Calculated properties

Crystal	Space group	Case	Method	Remark	Result
InAlSe3	R-3	-	mBJ	-	hole mass (harmonic mean over directions) 0.639 m_e
Na2LiS3	Amm2	(001) in-plane biaxial strain of +2%, no out-of-plane cell relaxation	r²SCAN	-	hole mass (harmonic mean over directions) 0.915 m_e
Ca2Bi2O5	P21/c	-	SCAN	-	hole mass (harmonic mean over directions) 0.920 m_e
Ga2B3N3P2	Cm	P = 10 GPa	GLLB-SC	-	hole mass (harmonic mean over directions) 0.390 m_e
La4Y2O9	C2/m	(001) in-plane biaxial strain of -2.25%, no out-of-plane cell relaxation	PBE	-	hole mass (harmonic mean over directions) 1.618 m_e
rutile hafnium dioxide	-	+1.6% (001) biaxial strain	PBEsol	-	hole mass (harmonic mean over directions) 2.116 m_e; energy relative to the unstrained cell 7.049 meV/atom; mean in-plane stress, positive in tension 5.897 GPa
SrCd2P2	P-3m1	P = 6 GPa	PBEsol	-	hole mass (harmonic mean over directions) 0.178 m_e
demicheleite-(Cl) (BiSCl)	Pnma	-0.5% biaxial strain in the (001) plane	LDA	-	hole mass (harmonic mean over directions) 0.609 m_e
ordered Sc0.5In0.5N	P4/mmm	-0.5% axial strain in the [110] direction	r²SCAN	doubtful	hole mass (harmonic mean over directions) 0.527 m_e
AuAlSe2	Pmn21	+2.4% uniaxial strain along [100]	LDA	-	hole mass (harmonic mean over directions) 0.235 m_e
rhombohedral tetraaluminium tricarbide	-	(0001) in-plane biaxial strain of +4.5%, no out-of-plane cell relaxation	r²SCAN	-	hole mass (harmonic mean over directions) 0.643 m_e
ScInSi2O7	C2/c	-	PBE	-	hole mass (harmonic mean over directions) 2.721 m_e; energy relative to the C2 order 3.007 meV/atom
ordered Hf0.5Zr0.5O2	R-3m	-	LDA+U	-	hole mass (harmonic mean over directions) 0.710 m_e
ScAl3N4	P3m1	at 4 GPa	TPSS	-	hole mass (harmonic mean over directions) 1.342 m_e
Sc5AlN6	C2/m	uniaxial [100] strain of +1%, laterally clamped	PBE	doubtful: the gap is so narrow that the bands may be inverted	hole mass (harmonic mean over directions) 0.385 m_e
CdHgZn3Te5	Cc	-	PBEsol	-	hole mass (harmonic mean over directions) 0.129 m_e; energy relative to the Cm order with 33% unlike pairs 0.062 meV/atom
ordered YSc0.5In0.5N2	P4mm	-	WC	-	hole mass (harmonic mean over directions) 0.368 m_e
Ca2PbZrO6	Fm-3m	-	PBE	doubtful	hole mass (harmonic mean over directions) 1.616 m_e
beta-Si3N4	P63/m	+2% biaxial strain in the (11-20) plane	LDA	-	hole mass (harmonic mean over directions) 0.973 m_e
V2O5	P21/c	-	r²SCAN	-	hole mass (harmonic mean over directions) 3.478 m_e
GeSiO4	P21/c	-	PBE+D3	-	hole mass (harmonic mean over directions) 1.322 m_e
ZrSiC2	P63mc	-	PBE	-	hole mass (harmonic mean over directions) 0.730 m_e
ordered ZnS0.4Se0.2Te0.4	I-4m2	-	PBE	doubtful	hole mass (harmonic mean over directions) 0.250 m_e
ordered Ba0.5Ca0.5ZrO3	Imm2	constrained to the BaCaTi2O6 lattice	RPBE	doubtful	hole mass (harmonic mean over directions) 1.152 m_e